Calculated properties

DFT-r2SCAN gives CaPtGe2 (space group Cmcm) an electron occupation of the 5d subshell per platinum atom of 9.0, an occupied Pt 5d band centre relative to EF of -4.02 eV, an electron occupation of the 4s subshell per germanium atom of 1.5, an occupied Ge 4s band centre relative to EF of -8.80 eV, an electron occupation of the 4p subshell per germanium atom of 3.0 and an occupied Ge 4p band centre relative to EF of -3.33 eV. r2SCAN+U predicts that Cd2Cr2O7 (space group P-1) has an opposite-spin valence band edge below the VBM of 1.42 eV and a spin splitting between the conduction band edges of 0.17 eV.